Q: What does HSE06 give for the (100) facet of TiVW (P4/nmm, No. 129) (7.7 Å thick film)?
A: The work function is 3.6 eV.

Task: estimate the HSE03 result for the (001) facet of rock-salt chromium(III) nitride (6.1 Å thick film) (remark: not the ground state; doubtful: this k-mesh is coarse for a metal).
Answer: work function 3.7 eV

Q: What does PBEsol give for the (100) facet of Y₅CS₅ (C2/m, No. 12) (5.7 Å thick film)?
A: The work function is 3.4 eV.

Q: What does PBEsol give for the (112̄0) facet of Ta₄AuC₂As (P6̄m2, No. 187) (6.5 Å thick film)?
A: The work function is 4.1 eV.

Task: estimate the WC result for the (112̄0) facet of Sr₂CuGa (R3m, No. 160) (6.5 Å thick film).
Answer: work function 2.0 eV

Q: What does r2SCAN+SOC give for the (010) facet of TaNbMoP₃ (Cm, No. 8) (6.5 Å thick film)?
A: The work function is 4.3 eV.

Q: What does AM05 give for the (100) surface of B19 TiAu (Pmma) (9.2 Å film) (remark: doubtful)?
A: The work function is 3.9 eV.

Task: estimate the PBEsol result for the (001) surface of β-PbO2 (P42/mnm) (6.8 Å film).
Answer: work function 6.5 eV